First-principles data

TASK run on F_i close to the Si(001)–Si4O5N2 boundary, within amorphous Si4O5N2, 0.6 Å off interface 2, attached to 1 Si in charge state q = +1, to 1 Si in charge state q = -1 (remark: one site in one model; shallow levels aren't counted; includes a wider rearrangement of the stack; its rebonding leaves an atom further out short of a bond) finished: stable charge with the Fermi level at the VBM of Si = 1 e, stable charge with the Fermi level at the CBM of Si = 0.00 e